Calculations on the (100) monoclinic Al$_2$PdSr$_2$ surface [C2/c, no. 15] with r²SCAN yield a WF of 2.26 eV.